First-principles data

As measured, FeF3 (Fd-3m) has an ordered moment of 3.32 μB (pyrochlore, for Fe, neutron diffraction). As measured, FeF3 (R-3c) has a saturation magnetisation of 0.004 T (300 K, weak ferromagnetic moment). pyrochlore iron trifluoride was studied in r2SCAN+U, where its maximum local magnetic moment equals 4.10 Bohr magnetons, its magnetic polarization J equals 0.00 T and its min(E_non-FM) − E_FM equals -84 meV per magnetic atom.

PdAg₂O₃ (C2/m) was studied in AMSET without the carriers' screening of phonons (r2SCAN's bands fitted to HSE06's, with spin-orbit coupling), where its fraction of electron scattering due to polar phonons in the pure crystal at 900 K equals 85 %, its ratio of the maximum n-type power factor along the best axis to the worst-axis power factor at the same carrier concentration (AMSET, 900 K) equals 1.4, its maximum n-type power factor along the best axis at 900 K (AMSET) equals 30.2 μW/(cm K²), its electrical conductivity at an electron concentration of 10¹⁹ cm⁻³ and 900 K (AMSET) equals 25 S/cm and its electron drift mobility μ computed using AMSET at a carrier density of 10¹⁹ cm⁻³ and 900 K equals 15 cm²/Vs.

Ga₂CdSiP₄ (I4̄2m) was studied in DD-r2SCANH with spin-orbit coupling, where its difference between the lowest direct and fundamental band gaps (E_dir − E_g) in DD-r2SCANH equals 0.03 eV.

Mo₆ScLa₇O₃₀ (R3̄) (temperature: 300) was studied in Boltzmann equation in r2SCAN+U, where its κ_l,avg at T = 300 K from r²SCAN+U equals 1.87 W m-1 K-1, its lattice thermal conductivity along the least conductive direction at 300 K (BTE, r2SCAN+U) equals 1.68 W m-1 K-1, its r2SCAN+U Boltzmann-transport phonon thermal conductivity anisotropy factor (highest/lowest direction) at T = 300 K equals 1.33, its mean phonon Γ/ω (r2SCAN+U, 300 K) equals 3.0 % and its proportion of κ_lat due to intermode phonon tunnelling at 300 K (Boltzmann transport, r²SCAN+U) equals 28.12 %.

Within r2SCAN+rVV10, Ga2PSe (P63mc) is found to have a theoretical smallest valence-to-conduction band separation at the same k-point of 0.90 eV.

Within r2SCAN+rVV10, TiPdAs (P-62m) is found to have a maximum local magnetic moment of 0.77 Bohr magnetons, a magnetic polarization J of 0.00 T, an absolute spin polarisation at the Fermi level of 0.00 % and a min(E_non-FM) − E_FM of -30.6 meV per magnetic atom.

The (112) surface of Al₂Be₃GeSe₄ (C2) was studied in r2SCAN+rVV10, where its surface energy σ equals 0.71 J/m2.

In experiments on SnSe (Pnma), the shear modulus is 9.7 GPa (ultrasonic pulse echo). In experiments on SnSe (α, Pnma), the Young's modulus is 39 GPa. Within r2SCAN+rVV10, rock-salt tin monoselenide is found to have a shear modulus of 33 GPa and a tensile modulus of 83 GPa.